Simulation summary

PBE0 gives As2Se2IBr [Pm] (remark: doubtful: it includes the strain energy of another functional's geometry) an excess enthalpy over a mechanical mixture of P21/m AsSeBr and P21/m AsSeI of 0.797 meV/atom.